First-principles data

CaTiGe2O7 [C2]; r2SCANh; theoretical smallest direct gap: 4.654 eV
Br1 H1 I1 Lu1 [P-3m1]; optB88-vdW; volume: 23 Å³ per atom
Ir1 Rh1 Si2 [P21/m]; AM05; theoretical band gap: 0.0 eV
Pd2Cd [P63/mmc]; PET-OMat-S (machine-learned potential); bulk modulus: 124 GPa